Computed values

Formula; Symmetry; System; Method; Remark; Result
TaW2Mo; Cmm2; -; r2SCAN meta-GGA; doubtful: it includes the strain energy of another functional's geometry; E_f -0.1 eV atom⁻¹
zinc-blende ScN; F-43m; neutral Sc vacancy, 32-atom cell, N-rich; r2SCAN meta-GGA; -; defect formation energy 6.1 eV
AsGaInSb; R3m; Be_Ga, 1 in 7; WC; -; density of states N(E) averaged over approximately EF ± 0.4 eV 0.131 states/eV per atom
Au; Fm-3m; neutral H interstitial, 27-atom cell; r2SCAN meta-GGA; doubtful: the k-mesh, or the interpolation on it, may be too coarse; density of states N(E) averaged over approximately EF ± 0.4 eV 0.268 states/eV per atom
AlV; P4/mmm; -; SCAN; -; "density of states N(E) averaged over approximately EF ± 0.2 eV 0.597 states/eV per atom; mean Fermi speed 3.966 10⁵ m/s"
Al2Ga4NP5; C2; -; DFT (PBEsol); doubtful; ε(0) 13
GeSn3Te4; R3m; neutral O_i, 32-atom cell, from the pure elements; MACE-MPA-0 (machine-learned potential); -; defect formation energy -1.3 eV
Mo6TaTi; P4/mmm; Pb_Ti, 1 in 4; MACE-MPA-0 (machine-learned potential); -; substitution energy E_sub 3.0 eV
CN3Ti4; R-3m; O_N (site 2 of 2), 16.7% O; DFT (PBEsol); -; "a-axis lattice constant 2.993 Å; unit-cell parameter c 29.38 Å; mean dopant–neighbour distance over the 6 closest atoms 2.168 Å; relative variation of the volume per atom 0.444 %"
In4GaAlAs6; P1; neutral Al interstitial, 24-atom cell; DFT-LDA; -; displacement d_max of the most displaced host atom 2.726 Å
WGeSi; I4mm; (100) surface, 11.4 Å film; MACE-MPA-0 (machine-learned potential); -; surface energy σ 2.2 J/m2
B2NP; -; (11-20) film, about 7 Å thick (on the ordered crystal's own axes), with Sb for the outermost P; DFT-LDA; -; VBM depth below vacuum 4.7 eV
RbSn3; P6_3/mmc; (0001) facet, 8.1 Å film; vdW-DF-cx; doubtful; density of states N(E) averaged over approximately EF ± 0.2 eV 0.386 states/eV per atom
LaCu2Sn2; P4/nmm; Sb substituting for Sn (5-fold site), 25% Sb; DFT (PBEsol); -; density of states N(E) averaged over approximately EF ± 0.4 eV 0.293 states/eV per atom
CaGeHgSb2; P-6m2; Na_Ca, 1 in 6; TPSS; doubtful: it includes the strain energy of another functional's geometry; substitution energy E_sub 1.1 eV
NbSSe; -; 2D sheet; DFT-LDA; doubtful: the average over energy may be far from the value at the Fermi level itself, and can even change the other way; density of states N(E) averaged over approximately EF ± 0.4 eV 0.689 states/eV per atom
ZrMoS4; Cm; sheet, 1 layer; DFT (PBE); -; density of states N(E) averaged over approximately EF ± 0.2 eV 0.589 states/eV per atom
Te2Zr; P-3m1; 2D sheet, 2 layers; PBE+D3(BJ); -; cleavage energy 0.6 J/m2
Al6NbTa; C2/m; Hg_Al (next to 8 Al, 3 Nb and 1 Ta), 1 in 18; r2SCAN meta-GGA; -; density of states N(E) averaged over approximately EF ± 0.4 eV 0.204 states/eV per atom
FLuO; R-3m; (0001) facet, 12.4 Å film; HSE06@PBE; -; conduction band minimum below the vacuum level 1.7 eV
HfN3Ti2; I4/mmm; B_N (next to 4 Hf and 2 Ti), 1 in 15; DFT (PBEsol); -; substitution energy E_sub 3.4 eV
S3SeW2; Pm; 2D sheet, 2 layers; PBE+D3(BJ); -; cleavage energy 0.6 J/m2
LiRuZn2; Fm-3m; neutral Ru_Li, 32-atom cell; DFT (PBEsol); -; density of states N(E) averaged over approximately EF ± 0.4 eV 0.594 states/eV per atom
Al2Ru; Fm-3m; -; DFT-LDA; -; "density of states N(E) averaged over approximately EF ± 0.2 eV 0.397 states/eV per atom; mean Fermi speed 7.840 10⁵ m/s"
CoNi2Si6; P-3m1; Cu_Co, 1 in 4; PET-OMat-S (machine-learned potential); -; substitution energy E_sub 2.0 eV
Co2FeNV; Pmmm; -; revPBE; -; "density of states N(E) averaged over approximately EF ± 0.4 eV 1.060 states/eV per atom; spin polarization near the Fermi level -18.82 %; maximum local spin moment 1.791 μ_B"
AgAsBrGa; Cc; (0 1 0) facet, 4.2 Å film; DFT (PBEsol); -; "avg. NN distance rNN 2.440 Å; slab thickness between the outermost nuclei 2.708 Å; shortest interatomic contact 2.387 Å"
CSi3; P3m1; P substituting for C (site 1 of 2), 1 in 8; DFT (PBE); -; density of states N(E) averaged over approximately EF ± 0.4 eV 0.172 states/eV per atom
S2W; P6_3/mmc; 2D sheet, 4 layers; DFT-LDA; -; mh* (harmonic average over directions) 0.631 m_e
Cd2MgSeTe2; P3m1; -; r2SCAN meta-GGA; -; mean atomic volume 32 Å³ per atom
MnNiTe2; R-3m; (11-20) surface, 3.8 Å film; PET-OMat-S (machine-learned potential); -; surface energy σ 0.4 J/m2
Ga5InSeTe5; Cm; 2D sheet, 1 layer; MACE-MPA-0+D3(BJ) (machine-learned potential); -; cleavage energy 0.3 J/m2